formula & space group & system & method & remark & result \\
\hline
monoclinic hafnium dioxide & - & Cr$_{\mathrm{Hf}}$ center, charge 0, spin 1, about C1 symmetry, nucleus: O with 1 Cr at 1.89 Å and 2 Hf at 2.06 Å, 1.89 Å from the atom with the most spin & DD-PBE0 on HSE06 geometries & - & isotropic ¹⁷O hyperfine constant A$_{iso}$ 1.14 MHz; axial component of the ¹⁷O hyperfine tensor, (A∥ − A$_{iso}$)/2 3.91 MHz; ¹⁷O C$_Q$ -3.51 MHz; net spin within the atom's Voronoi cell 0.019 electrons \\
rutile (titanium(IV) oxide) & - & (V$_{\mathrm{O}}$–V$_{\mathrm{Ti}}$) defect complex, charge -1, spin 1/2, about C1 symmetry, nucleus: O with 3 Ti at 1.93 to 2.00 Å, 2.65 Å from the atom with the most spin & r2SCAN on HSE06 geometries & this charge is never the stable one; in a test radical the isotropic part was over 25% off the all-electron value & isotropic ¹⁷O hyperfine constant A$_{iso}$ -6.01 MHz; axial component of the ¹⁷O hyperfine tensor, (A∥ − A$_{iso}$)/2 -4.41 MHz \\
θ-Al2O3 & C2/m & N on O's site, charge 0, spin 1/2, on the O site with 3 Al at a mean 1.79 Å, about Cs symmetry, nucleus: O with 3 Al at 1.75 to 1.87 Å, 2.85 Å from the atom with the most spin, mean of 2 alike & HSE06 & - & isotropic ¹⁷O hyperfine constant A$_{iso}$ -2.15 MHz; axial component of the ¹⁷O hyperfine tensor, (A∥ − A$_{iso}$)/2 -2.27 MHz; ¹⁷O C$_Q$ 2.95 MHz; η$_Q$ 0.14; net spin within the atom's Voronoi cell 0.011 electrons; integrated p spin density inside the atomic PAW sphere 0.009 electrons \\
low quartz (silicon(IV) oxide) & - & (Ge$_{\mathrm{Si}}$–N$_{\mathrm{O}}$) defect complex, charge +1, spin 1, about C1 symmetry, nucleus: O with 1 Si at 1.63 Å and 1 Ge at 1.70 Å, 2.89 Å from the atom with the most spin & r2SCAN on HSE06 geometries & in a test radical the isotropic part was over 25% off the all-electron value & isotropic ¹⁷O hyperfine constant A$_{iso}$ -0.04 MHz; axial component of the ¹⁷O hyperfine tensor, (A∥ − A$_{iso}$)/2 -2.29 MHz \\
monoclinic zirconium oxide & No. 14 & Fe$_{\mathrm{Zr}}$ center, charge +1, spin 5/2, about C1 symmetry, nucleus: O with 1 Fe at 2.07 Å and 3 Zr at 2.11 to 2.24 Å, 2.07 Å from the atom with the most spin & HSE06 & - & isotropic ¹⁷O hyperfine constant A$_{iso}$ -13.4 MHz; axial component of the ¹⁷O hyperfine tensor, (A∥ − A$_{iso}$)/2 -3.41 MHz; ¹⁷O C$_Q$ -1.84 MHz; η$_Q$ 0.27; net spin within the atom's Voronoi cell 0.114 electrons; s-orbital spin population in the atom's PAW sphere 0.008 electrons \\
InGaZnO$_4$ (indium gallium zinc oxide) & No. 10 & (Si$_{\mathrm{Ga}}$–O$_{\mathrm{i}}$) defect complex, Ga and Zn ordered in rows, charge 0, spin 1/2, about C1 symmetry, nucleus: O with 2 Ga at 1.86 to 2.10 Å and 2 Zn at 1.93 to 2.01 Å, 4.61 Å from the atom with the most spin & DD-PBE0 on HSE06 geometries & this charge is never the stable one & isotropic ¹⁷O hyperfine constant A$_{iso}$ -8.16 MHz; axial component of the ¹⁷O hyperfine tensor, (A∥ − A$_{iso}$)/2 -4.03 MHz; ¹⁷O C$_Q$ -2.09 MHz; net spin within the atom's Voronoi cell 0.022 electrons \\
monoclinic gallia & - & (Si$_{\mathrm{Ga}}$–O$_{\mathrm{i}}$) defect complex, charge 0, spin 1/2, on the Ga site with 4 O at a mean 1.84 Å, about C1 symmetry, nucleus: O with 1 Si at 1.70 Å, part of the defect and with the most spin & DD-PBE0 on HSE06 geometries & this charge is never the stable one & isotropic ¹⁷O hyperfine constant A$_{iso}$ -40.3 MHz; axial component of the ¹⁷O hyperfine tensor, (A∥ − A$_{iso}$)/2 -114 MHz; ¹⁷O C$_Q$ -9.37 MHz; net spin within the atom's Voronoi cell 0.668 electrons \\
HfZrO4 & Pc & La on Zr's site, polar orthorhombic phase, Hf and Zr in alternate (001) planes, charge 0, spin 1/2, about C1 symmetry, nucleus: O with 1 O at 2.08 Å, 2 Hf at 2.19 to 2.34 Å and 2 Zr at 2.21 to 2.27 Å, 2.08 Å from the atom with the most spin & DD-PBE0 on HSE06 geometries & a lower, rearranged state exists & isotropic ¹⁷O hyperfine constant A$_{iso}$ -68.6 MHz; axial component of the ¹⁷O hyperfine tensor, (A∥ − A$_{iso}$)/2 -64.9 MHz; ¹⁷O C$_Q$ -6.34 MHz; net spin within the atom's Voronoi cell 0.397 electrons \\
wurtzite zinc monoxide & - & N$_{\mathrm{i}}$ center, charge +1, spin 1, about Cs symmetry, nucleus: O with 4 Zn at 1.92 to 1.98 Å, 2.95 Å from the atom with the most spin, mean of 2 alike & HSE06 & - & isotropic ¹⁷O hyperfine constant A$_{iso}$ -4.99 MHz; axial component of the ¹⁷O hyperfine tensor, (A∥ − A$_{iso}$)/2 -2.17 MHz; ¹⁷O C$_Q$ -0.97 MHz; η$_Q$ 0.60; net spin within the atom's Voronoi cell 0.023 electrons; s-orbital spin population in the atom's PAW sphere 0.001 electrons \\
zircon-type hafnium(IV) silicate & - & (N$_{\mathrm{O}}$–V$_{\mathrm{O}}$) defect complex, charge +2, spin 1/2, about Cs symmetry, nucleus: O with 1 Si at 1.63 Å and 2 Hf at 2.13 to 2.28 Å, 2.9 Å from the atom with the most spin, mean of 2 alike & PBEsol on HSE06 geometries & - & isotropic ¹⁷O hyperfine constant A$_{iso}$ -1.03 MHz; axial component of the ¹⁷O hyperfine tensor, (A∥ − A$_{iso}$)/2 -2.78 MHz; ¹⁷O C$_Q$ -2.79 MHz; net spin within the atom's Voronoi cell 0.015 electrons \\